Simulation summary

| Compound | Symmetry | System | Theory | Remark | Result |
|---|---|---|---|---|---|
| amorphous In-Ga-Zn oxide (In:Ga:Zn = 3:1:2) | - | O atom (bonded to 3 In; 3.34 Å from the defect) at an O vacancy holding two H (charge +2; as one H on metal and a hydroxyl; the missing O was bonded to 2 In, 1 Ga and 1 Zn; nearest metals In at 2.0 Å, In at 2.2 Å, Ga at 2.2 Å, Zn at 2.9 Å and Ga at 3.4 Å) | r2SCAN meta-GGA | such values missed their lab check; a learned potential made the glass | ¹⁷O quadrupole coupling C_Q (eQV_zz/h) 5.53 MHz; quadrupolar asymmetry 0.37 |
| amorphous Si3N4 with 4.3×10¹⁴ cm⁻² NH2 and 4.3×10¹⁴ cm⁻² NH | - | reaction [CO2]H* + RuO4 → [CO2]ORuO2(OH)* at a full inhibitor layer of HCOOH (bound by HCOOH + NH2* → CHO2* + NH3; 4.3 per nm²), less one molecule per cell,, 1.16 nm² cell, gas at 10 Pa | transition-state theory on rev-vdW-DF2//r2SCAN+rVV10 | not checked against measurements; its edge-sharing tetrahedra may be unusually reactive; one patch of a glass that a learned potential made; the slab has a lower form; with estimated vibrations | log10(net TOF / s⁻¹) at 150 °C, without competing reactions -1.1; log10(net TOF / s⁻¹) at 250 °C, without competing reactions -0.8; log10(net TOF / s⁻¹) at 350 °C, without competing reactions -0.8 |
| P replacing Ni at the Σ7 (321) symmetric tilt boundary about [-111] in CsCl-type NiAl | - | substituting for Ni 0.4 Å from the boundary plane, one solute atom per 0.92 nm² | r2SCAN meta-GGA | not checked against measurements; the solute relaxes over 1 Å off that site | bulk-to-segregation-site energy difference for the solute, substitutional in bulk NiAl as reference (negative = exothermic segregation) -1.06 eV |
| SnO2 (P42/mnm) with Pb on 4.17% of the Sn sites (1.1×10²¹ cm⁻³) | - | periodic array of neutral dopants, at the undoped r2SCAN lattice, no spin-orbit coupling | LAK on r2SCAN geometries | not checked against measurements | electron–dopant scattering potential (rms matrix element × cell volume) for states 0.65 Å⁻¹ apart and 1.50 eV from the band edge 210 eV Å³ |
| Mo_1 on Ag(111) | - | - | r2SCAN+rVV10 | - | d_min(adatom–Ag) at the saddle point of the lowest-energy hopping path 2.76 Å; transition-state height above the clean surface's topmost atom, for the lowest-barrier hop 2.21 Å; QTAIM (Bader) charge at the saddle point of the lowest-barrier hop 0.37 e; magnitude of the adatom's Hirshfeld spin moment at the transition state of the lowest-barrier hop 4.67 μ_B |
| atomic Ru adsorbed on Ru(10-15) | - | - | rev-vdW-DF2 | - | adsorbate net charge from Bader charge analysis -0.06 e; adsorption-induced work function shift Δφ for a surface area of 1.35 nm² per adsorbate -0.06 eV; largest harmonic frequency of the adsorbed species 194 cm^-1 |
| Ti(C2H5)I3* → TiI3* + C2H5* on Al-terminated Al3Ti(110) | - | - | optB88-vdW//rev-vdW-DF2 | the same calculation in rev-vdW-DF2 missed its lab check; the saddle has no imaginary mode on a rigid slab | Ea from the adsorbed reactant 0.37 eV |
| PtSi | Pnma | antisite disorder, long-range order parameter 0.90, where 1 is ordered and 0 random | GGA-PBEsol | the perfect host distorts too; part may come from the host's own distortion | atomic RMSD from ideal lattice sites 0.17 Å; largest principal strain against the perfect crystal at equal volume (in any cell, uncertain by up to 2 points) 1.9 % |
| reaction in which HO2⁻ in water oxidizes the silicon–silicon bond of the Si model cluster Si(OH)3-SiH3 | - | 6 further explicit waters, etchant at 1 mol/L, multistep oxidation | ωB97M-V/SMD//B3LYP-D4 | this method missed its lab check | G(reactant complex) − G(separated reactants) at 25 °C -9.3 kJ mol⁻¹; G(TS1) − G(separated reactants) for Si–O formation at 25 °C 16.5 kJ mol⁻¹; relative Gibbs energy of the intermediate adduct (25 °C, separated reactants taken as zero) 0.4 kJ mol⁻¹; second transition-state free energy at 25 °C for silicon–oxygen bond formation with hydrogen transfer and cleavage of the Si–Si and O–O bonds, referenced to infinitely separated reactants 30.3 kJ mol⁻¹; Gibbs free energy change from the separated reactants to the product complex at 25 °C -560.8 kJ mol⁻¹ |
| bare (-111) surface of monoclinic HfO2 | - | surface Hf atom (bonded to 6 O and H; 0.9 Å below the adsorbate-free surface's top heavy atom) beside reacted B2H6 (rearranged), coverage 0.76 per nm² | HSE06 ΔSCF on r2SCAN+rVV10 geometries | its lab check passed, but had no case like this; its calibration, in a metal, may not carry over; other products may be lower; less sure for a transition metal in a compound | Hf 4f7/2 core-electron binding energy (CEBE) from the adsorbate-free substrate's vacuum level on a scale anchored to one measured line 21.63 eV |
| t-Hf0.5Zr0.5O2 (001) slab in vacuum (P42/nmc, 6 cation layers) | - | indexed on a 3.6 × 3.6 × 5.2 Å cell, Hf and Zr in alternate planes, with 1 × (O replaced by 2 F) on each face per 26 Å² cell | PBEsol on r2SCAN+rVV10 geometries | not checked against measurements; the film left that phase as it relaxed, and what it became depends on the search | slab excess energy over the bulk crystal and isolated HF and H2O at 0 K, divided by the combined area of both faces -0.301 J/m^2; relative energy ΔE with the bulk m-phase (P21/c) and isolated HF and H2O at 0 K as reference states 26.3 meV per cation; ΔE_rxn per O exchanged for 2 F (clean-slab reference, HF consumed, H2O formed, negative if favored) -2.714 eV; magnitude of the vacuum-level offset between the two faces 0.00 eV |
| otherwise H-terminated 4H-SiC(000-1) with bilayer steps | - | reaction Br* + H* → HBr(g) (recombinative desorption) at an atom of a step's edge and the lower terrace's nearest (Si-Br and C-H), 2.62 nm² cell | transition-state theory on rev-vdW-DF2//r2SCAN+rVV10 | r2SCAN+rVV10 missed its lab check on barriers; a spin crossing wasn't calculated; the products lie above the transition state | decadic logarithm of the kinetic constant for passing over the barrier, k in s⁻¹, at 1100 °C 1.0; decadic logarithm of the kinetic constant for passing over the barrier, k in s⁻¹, at 1350 °C 3.2; decadic logarithm of the kinetic constant for passing over the barrier, k in s⁻¹, at 1600 °C 4.8 |